Calculated properties

Task: estimate the DFT (r2SCAN) result for the (001) surface of Sr2PtI (space group P21/m) (9.0 Å film).
Answer: surface energy σ 0.19 J/m2

Task: estimate the hybrid DFT (HSE06) result for a neutral F interstitial in CeTi2O6 (space group P-31m) (27-atom cell).
Answer: calculated largest spacing between adjacent energy levels near the Fermi level 2.549 eV, calculated gap between the highest occupied and lowest unoccupied levels 2.549 eV, total magnetic moment per cell 1 μ_B and largest local spin magnetic moment μ_spin 0.513 μ_B
Experimentally, undoped CeTi2O6 (C2/m) has a band gap of 2.7 eV.

Q: What does DFT-LDA give for Sn substituting for Al in Ti2AlC MAX phase (space group P63/mmc) (25% Sn)?
A: The electronic DOS in a window of about ±0.4 eV centered on the Fermi energy is 0.408 states/eV per atom.

Task: estimate the DFT (r2SCAN) result for CaTaIr(101) surface (space group #129) (3.7 Å thick layer).
Answer: work function φ 3.61 eV

Q: What does AM05 give for Zr₃CoBi(100) surface (space group #11) (13.5 Å thick layer)?
A: The electronic DOS in a window of about ±0.2 eV centered on the Fermi energy is 0.963 states/eV per atom.

Task: estimate the MS1 result for Sr₂Au₂Al(100) surface (space group #43) (10.8 Å thick layer).
Answer: work function φ 2.85 eV

Q: What does HLE17 give for ordered In₀.₅Ga₀.₅P₀.₇₅As₀.₂₅ (space group #38)?
A: The calculated largest spacing between adjacent energy levels near the Fermi level is 0.876 eV and the calculated gap between the highest occupied and lowest unoccupied levels is 0.876 eV.

Q: What does HSE06+D3 give for ordered Hf₀.₆Zr₀.₂Ti₀.₂Se₂ (space group #8)?
A: The cell length a is 23.03 Å, the length of lattice vector b is 3.712 Å, the c-axis length is 8.969 Å, the mass density is 6.491 g/cc, the average nearest-neighbor distance ⟨dNN⟩ is 2.624 Å and the lattice parameter β (conventional cell) is 102.3 deg.

Q: What does DFT (r2SCAN) give for ordered In₀.₂Ga₀.₈As₀.₈Sb₀.₂(010) surface (space group #8) (6.2 Å thick layer)?
A: The calculated smallest valence-to-conduction band gap at the same k-point is 0.817 eV.

Task: estimate the HLE16 result for ordered MgS₀.₇₅Te₀.₁₂₅Se₀.₁₂₅ (space group #121).
Answer: k at 193 nm 1.084, directionally averaged long-wavelength refractive index 1.863 and birefringence (ne − no) -0.004

Task: estimate the PET-OMat-S+D3(BJ) (machine-learned potential) result for Si substituting for B (site 2 of 2) in GaBP2 (space group P3m1) (1 in 8).
Answer: ΔE_sub 0.15 eV

Task: estimate the DFT (r2SCAN) result for LiHfPtAl (space group #216).
Answer: cell length a 6.290 Å

Q: What does AM05 give for an As dopant on a Se site in Ba₂RuO₂Se₂ (space group #12) (x_As = 25%)?
A: The total magnetic moment per cell is 3 μ_B and the largest local spin magnetic moment μ_spin is 1.325 μ_B.

Q: What does DFT (r2SCAN) give for the neutral O vacancy in SrCoO₂Br (space group #63) (cell size N_atoms = 30)?
A: The average outward breathing displacement of the defect's nearest neighbours is -0.030 Å and the maximum change in position of a host atom is 0.144 Å.

Task: estimate the DFT (r2SCAN) result for Ti₆CuGa₂ (space group #189).
Answer: electronic DOS in a window of about ±0.4 eV centered on the Fermi energy 1.049 states/eV per atom

Q: What does DFT (PBEsol) give for Cu₂ZnSiSe₄ (space group #1)?
A: The V/N is 20.8 Å^3/atom.

Task: estimate the DFT-LDA result for Y6CoSn2 (space group P31m).
Answer: electronic DOS in a window of about ±0.4 eV centered on the Fermi energy 1.284 states/eV per atom

Task: estimate the EAM (force field) result for ZrAg5 (space group P4/mmm).
Answer: VRH shear modulus G 25.66 GPa, Hill-averaged Young's modulus 70.87 GPa, elastic stiffness c11 129.6 GPa, elastic stiffness c12 67.05 GPa, elastic stiffness c13 96.65 GPa and elastic stiffness c33 119.5 GPa

Task: estimate the DFT (PBEsol) result for a Sb dopant on a Se site (site 1 of 2) in Cd₂HgSeTe₂ (space group #156) (1 out of 6).
Answer: ΔE_sub 1.87 eV

Q: What does hybrid DFT (HSE06) give for a neutral As vacancy (site 1 of 2) in Ga6NP3As2 (space group Pm) (24-atom cell)?
A: The calculated largest spacing between adjacent energy levels near the Fermi level is 0.370 eV and the calculated gap between the highest occupied and lowest unoccupied levels is 0.000 eV.

Task: estimate the MS2 result for Ti3MoWRh (space group I4/mmm).
Answer: electronic DOS in a window of about ±0.4 eV centered on the Fermi energy 1.002 states/eV per atom

Task: estimate the hybrid DFT (HSE06) result for MgBe₂N₂ (space group #164).
Answer: calculated smallest valence-to-conduction band gap at the same k-point 6.626 eV

Task: estimate the PET-OMat-S (machine-learned potential) result for CoPdPt₂Se₆ (space group #148).
Answer: formation energy -0.31 eV atom⁻¹

Q: What does HSE12 give for a Pt dopant on an Au site in Ca₄AuAg₂In (space group #166) (1 out of 4)?
A: The electronic DOS in a window of about ±0.4 eV centered on the Fermi energy is 0.407 states/eV per atom.

Task: estimate the PET-OMat-S (machine-learned potential) result for Co3CuAu4In4 (space group P2/m).
Answer: formation energy -0.01 eV atom⁻¹

Q: What does DFT (r2SCAN) give for Rh₃CrAs₄ (space group #6)?
A: The electronic DOS in a window of about ±0.4 eV centered on the Fermi energy is 0.425 states/eV per atom, the spin polarization near the Fermi level is -25.63 % and the largest local spin magnetic moment μ_spin is 2.235 μ_B.

Q: What does DFT (r2SCAN) give for a Cd dopant on an In site (site 2 of 3) in Ag₃CuIn₄Te₈ (space group #81) (1 out of 8)?
A: The ΔE_sub is 0.40 eV.

Task: estimate the hybrid DFT (HSE06) result for Cs₂Na₄CuAgO₄ (space group #65).
Answer: Ag–neighbour distance averaged over the 2 closest atoms 2.012 Å

Q: What does MGGAC give for a Bi dopant on a Sb site in CsLi₂Sb (space group #59) (1 out of 8)?
A: The calculated largest spacing between adjacent energy levels near the Fermi level is 1.822 eV and the calculated gap between the highest occupied and lowest unoccupied levels is 1.822 eV.

Task: estimate the GAM result for GeSe2 (space group Fdd2).
Answer: V/N 30.5 Å^3/atom

Q: What does r2SCAN+D3(BJ) give for a Bi dopant on a Ta site in Ta₂WVS₈ (space group #187) (1 out of 6)?
A: The cell length a is 3.298 Å, the c-axis length is 24.46 Å, the average bond length at the dopant site (6 nearest neighbors) is 2.718 Å and the volume change per atom is 2.981 %.

Task: estimate the optPBE-vdW result for the (110) surface of MnAlSi (space group I4mm) (8.5 Å film).
Answer: total magnetic moment per atom 0.33 μB per atom